Simulation summary

Crystal; System; Theory; Remark; Zn 2p E_B(defective) − E_B(pristine) in the initial-state picture for an atom 2.6 Å from the defect centre [eV]; Zn 2p E_B(defective) − E_B(pristine) in the initial-state picture for an atom 2.8 Å from the defect centre [eV]; Zn 2p E_B(defective) − E_B(pristine) in the initial-state picture for an atom 3.5 Å from the defect centre [eV]; Zn 2p E_B(defective) − E_B(pristine) in the initial-state picture for an atom 4.0 Å from the defect centre [eV]; Zn 2p E_B(defective) − E_B(pristine) in the initial-state picture for an atom 4.1 Å from the defect centre [eV]; Zn 2p E_B(defective) − E_B(pristine) in the initial-state picture for an atom 4.2 Å from the defect centre [eV]
wurtzite zinc oxide; Al–Cu defect pair (AlZn–CuZn), charge 0; DFT-r2SCAN; such values missed their lab check, which had only other elements; 0.10; 0.00; -0.12; -0.02; -0.09; -0.16